First-principles data

According to r2SCAN, tetragonal CuZr2Sb3 in #115 has a plasma energy (a) of 4.2 eV and a plasma energy (c) of 1.7 eV. According to r2SCAN, Nb7B4C4 in Immm has a plasma energy of 3.8 eV, a root mean square Fermi speed of 0.57 ×10⁶ m/s, a coupling weighted logarithmic mean phonon energy of 29 meV, a coupling weighted root mean square phonon energy of 41 meV, a lambda times mean square phonon energy of 670 meV² and a phonon energy below which half of lambda lies of 25 meV. At the r2SCAN level, InNb2C MAX phase shows a plasma energy (a) of 4.7 eV and a plasma energy (c) of 3.2 eV. According to r2SCAN, Y3PdPt2In3 in P-62m has a plasma energy (a) of 3.1 eV and a plasma energy (c) of 5.4 eV.